Calculated properties

An added Ga atom in CoSi2 in No. 225 (having replaced one Co by kick-out, that Co pushed off its site) was studied in r2SCAN + defect scattering theory (remark: not checked against measurements; less reliable, as a host atom has left its site; probably only metastable against splitting into two defects), where its residual resistivity per atomic percent in the dilute limit equals 14.7 μΩ cm per at.%.
Within rev-vdW-DF2, the band of the O-H stretch of weakly hydrogen-bonded OH bonded to Si (the lower in wavenumber of 2 such; one mode per cell) at the reacting site before the step O-H* + Hf(MeCp)2Me(OMe) → O-Hf(MeCp)2(OMe)* + CH4 on (101) surface of α-cristobalite SiO2 with 4.9 Q³ silanols/nm² (simulation cell of 1.6 nm²) (remark: not checked against measurements) is found to have an out-of-plane IR intensity per cell of 17 km/mol.
Within transition-state theory on PBEsol with r2SCAN+rVV10's prefactor, one Ag adatom on unpassivated Si(100) with buckled Si–Si dimers in a p(2×2) arrangement (remark: the same calculation in r2SCAN+rVV10 missed its lab check on barriers; the search for paths was incomplete) is found to have a hopping rate per path in the second easiest direction at 25 °C of 520 s⁻¹, a hopping rate per path in the second easiest direction at 100 °C of 51000 s⁻¹, a hopping rate per path in the second easiest direction at 250 °C of 9.5e+06 s⁻¹ and a hopping rate per path in the second easiest direction at 400 °C of 1.7e+08 s⁻¹.
Within PBEsol on HSE06 geometries, the complex formed by fluorine at the oxygen position and silicon at the hafnium position in baddeleyite-type HfO2 (charge 0, spin 1/2, on the O site with 3 Hf at a mean 2.08 Å, about C1 symmetry, nucleus: Si with 3 O at 1.68 to 1.72 Å, part of the defect and with the most spin) is found to have an atomic spin population (Voronoi partitioning) of 0.549 electrons.
Within HSE06, the complex formed by zirconium at the aluminum position and a hydrogen interstitial in α-Al2O3 in No. 167 (charge -2, spin 1, about C3 symmetry, nucleus: Al with 6 O at 1.83 to 2.02 Å, 3.44 Å from the atom with the most spin, mean of 3 alike) (remark: the isotropic part lacks core polarization) is found to have an isotropic hyperfine parameter a for ²⁷Al of 5.73 MHz and a ²⁷Al anisotropic hyperfine constant b (A∥ = a + 2b) of 0.51 MHz.
A surface Ru atom (bonded to H and 9 Ru, and to C and Mo of the adsorbate; 1.1 Å below the adsorbate-free surface's top heavy atom) beside intact adsorbed Mo(C6H6)2 on Ru(0001), with a quarter layer of O in hcp hollows (2×2) (coverage 0.99 per nm²) was studied in RPBE ΔSCF on r2SCAN+rVV10 geometries (remark: its lab check passed, but had no case like this; partly dissociated, with a bond stretched by over 18%; at best metastable, as a reacted form is lower; a bond of the surface opens), where its BE(Ru 3d5/2) relative to the Fermi edge with single-line experimental calibration equals 279.74 eV and its binding energy offset of the ruthenium 3d5/2 photoemission peak from the substrate's own peak equals -0.25 eV.
Si2Cl6* → 2 SiCl3* on Cl-precovered, Si-terminated NiSi2(111) (7.8 Cl nm⁻²) (A = 1.15 nm²) was studied in harmonic transition-state theory on r2SCAN+rVV10//rev-vdW-DF2 (remark: the same calculation in rev-vdW-DF2 missed its lab check on clean surfaces' barriers; only an estimate, as no saddle converged; may be too fast, as any rise to the separated fragments isn't counted), where its lg(k_fwd/s⁻¹) at 200 °C equals -17.9, its lg(k_fwd/s⁻¹) at 300 °C equals -12.3, its lg(k_fwd/s⁻¹) at 400 °C equals -8.3 and its common logarithm of the reaction probability per surface collision from the gas phase at 300 °C, layer blocking not included equals -26.5.
The recoil ejection of Zn(SH) from the surface of zinc-blende ZnS(110), with one H2S for each top Zn, a third of them split into SH and H (kick along the outward normal to the group Zn(SH) as a whole, which has 3 Zn-S bonds to the surface and whose Zn lies 2.71 Å below the highest atom, 1.22 nm² cell at 0 K, one trajectory after a recoil of 10.83 eV) was studied in r2SCAN molecular dynamics, where its ΔE_pot at 12.85 fs equals 0.53 eV, its ΔE_pot at 22.99 fs equals 1.25 eV, its ΔE_pot at 35.73 fs equals 2.22 eV, its ΔE_pot at 48.92 fs equals 3.15 eV, its ΔE_pot at 62.12 fs equals 3.90 eV and its ΔE_pot at 77.52 fs equals 4.65 eV.
Within r2SCAN+rVV10//rev-vdW-DF2, the reaction Rh(CH2CHCH2)(CO)2* → Rh(CO)2* + CH2CHCH2* on Si-terminated MnP-type RhSi(011) (axes b < a < c) precovered with 7.6 CH3 per nm² (A = 1.58 nm²) (remark: the same calculation in rev-vdW-DF2 missed its lab check on clean surfaces' barriers; the saddle has no imaginary mode on a rigid slab; the layer rearranges into a higher form than its reference, and a lower one may exist; the search may have missed a lower arrangement of the layer) is found to have an apparent activation energy relative to the gas-phase reactant of -0.75 eV and a transition-state energy relative to that on the clean surface, both referenced to the gas phase of 2.24 eV.
gaseous Ga(OAc)3 (name: tris(acetato)gallium) was studied in G0W0@ωB97X-D3(BJ)//ωB97X-D3(BJ), where its electron binding energy of occupied level 1, numbered downward from the highest with degenerate levels taken together equals 11.0 eV.
An O atom (bonded to 4 Zn; 3.12 Å from the defect) at an O vacancy (charge 0; the missing O was bonded to 3 In and 1 Zn; nearest metals In at 1.7 Å, In at 2.2 Å, Zn at 2.3 Å, In at 2.7 Å and Zn at 3.4 Å) in non-crystalline In-Zn oxide of metal composition In:Zn = 2:1 was studied in r2SCAN (remark: not checked against measurements; a learned potential made the glass; it may ionize in a larger cell; with the core hole its sign may differ), where its O 1s binding energy shift in the initial-state approximation, relative to the O mean in the pristine film equals -0.14 eV and its initial-state O 1s core-level binding energy shift relative to the same atom in the defect-free structure equals 0.17 eV.
Within rev-vdW-DF2, NO adsorbed on Ir(111) precovered with 3.1 acac per nm² (1.61 nm² cell, acac: acetylacetonate) (remark: the layer has a lower arrangement that the search missed; the search may have missed a lower arrangement of the layer) is found to have a sum of net atomic Bader charges over the adsorbate of -0.69 e, a ΔΦ_ads of 0.15 eV and a highest harmonic vibrational frequency of the adsorbate of 1334 cm⁻¹.
Within ωB97X-D3(BJ), the gas-phase protonolysis TS for W(CH3)6 + CH3OH → W(CH3O)(CH3)5 + CH4 (along the singlet reaction coordinate) is found to have a bond-forming H···C distance of 1.39 Å and a Mayer bond order (MBO) of the H–C bond being formed of 0.45.
Cadmium at the carbon position in Ti2AlC in No. 194 was studied in r2SCAN, where its q_Bader(Cd) equals -0.87 e, its magnetic moment on the Cd atom equals 0 μB, its relaxation volume equals 21.7 Å^3, its closest Cd-Ti contact equals 2.47 Å and its closest Cd-C contact equals 3.07 Å.
An O atom (in C9H21O3Ti; bonded to C and Ti; one of 2 alike) of reacted Ti(OiPr)4 (split into C9H21O3Ti (on Mo and O) and C3H7O (on Mo)) on Mo(110), with half a layer of O in threefold hollows (2×1) (coverage 0.55 per nm²) was studied in r2SCAN ΔSCF on r2SCAN+rVV10 geometries (remark: its lab check passed, but had no case like this; other products may be lower), where its BE(O 1s) relative to the Fermi edge with single-line experimental calibration equals 530.92 eV.
Within HSE06, the complex formed by silver at the zinc position and tin at the zinc position in ZnO (charge +2, spin 1/2, about C1 symmetry, nucleus: O with 3 Zn at 1.98 Å and 1 Ag at 2.15 Å, 2.15 Å from the atom with the most spin) is found to have a net p-electron spin within the atom's projector augmented-wave sphere of 0.198 electrons.
An O atom (bonded to 3 In at 2.07 Å) in non-crystalline In-Ga oxide of metal composition In:Ga = 2:1 (defect-free quenched configuration #6) was studied in HSE06 on r2SCAN geometries (remark: such values missed their lab check; a learned potential made the glass), where its NQCC C_Q for ¹⁷O equals 6.11 MHz.
interstitial oxygen in amorphous indium zinc oxide (In:Zn = 1:1) (site-averaged value) was studied in HSE06 (remark: a learned potential made the glass; not checked against measurements; it may sooner change its charge at most sites; a lower hop is often missed), where its lowest single-hop barrier (charge 0, the O-O bond passes to another pair of O) equals 1.55 eV.
CH3NH2 adsorbed on Al-terminated Ni2Al3(10-11) was studied in optB88-vdW//rev-vdW-DF2 (remark: the same calculation in rev-vdW-DF2 missed its lab check), where its binding energy to the surface (negative if bound) equals -1.32 eV and its formation energy taking CH4(g), NH3(g) and H2(g) as reference states equals -0.29 eV.
Within BEEF-vdW on rescaled rev-vdW-DF2 geometries, subsurface interstitial F under the Cu(110) surface (1.8 F atoms/nm², most stable site 2.15 to 4.3 Å deep) (remark: the same calculation in rev-vdW-DF2 missed its lab check on pure metals; a whole plane shifted sideways, so it may depend on the slab's size; metastable, as a structure with a displaced host atom lies lower; reference state: has an imaginary mode, so a lower structure may lie near) is found to have a ΔE vs. F(ads) of 2.99 eV.
an adsorbed Co monomer on C-modified Rh(111) (¼ ML C) was studied in r2SCAN+rVV10 (remark: this method missed its lab check on metal adatoms; the slab's magnetism may be an artefact; the added element's arrangement is assumed), where its adatom adsorption energy E_ads (gas-phase atom as zero, negative if bound) equals -5.826 eV.
Within RPBE//rev-vdW-DF2, CCHCH2O(ads) → CCHCHO(ads) + H(ads) on the Pt(111) surface (remark: not checked against measurements) is found to have a surface reaction energy ΔE, each adsorbate in its own cell of -0.52 eV.
The complex formed by a gallium antisite on the arsenic site and zinc at the gallium position in GaAs (charge 0, spin 1/2, about Cs symmetry, nucleus: As with 4 Ga at 2.45 to 2.46 Å, 4.02 Å from the atom with the most spin, mean of 2 alike) was studied in DD-PBE0 on HSE06 geometries (remark: probably depends on the cell's size), where its atomic spin population (Voronoi partitioning) equals 0.059 electrons.
An O atom (neighbours Ga at 1.75 Å (which has 4 O), Ga at 1.76 Å (4 O); 1.56 Å from the defect) at an O vacancy (charge +2; the missing O was bonded to 2 Ga; nearest metals Ga at 2.7 Å, Ga at 2.7 Å, Ga at 2.9 Å, Ga at 2.9 Å and Ga at 3.4 Å) in amorphous In-Ga oxide (In:Ga = 1:5) (1 eV broadening, energy scale calibrated to ZnO's measured peak) was studied in r2SCAN with half a core hole (remark: not checked against measurements; a learned potential made the glass; includes a lasting rearrangement of the glass), where its O K-edge XANES peak height (absolute cross section, peak 1 of 4) equals 0.83 Mb, its σ_abs at O K-edge peak 2 of 4 equals 1.00 Mb, its O K-edge absorption cross section at the 3rd of 4 peaks equals 0.63 Mb and its O K-edge XAS peak cross-section (peak 4 of 4) equals 0.48 Mb.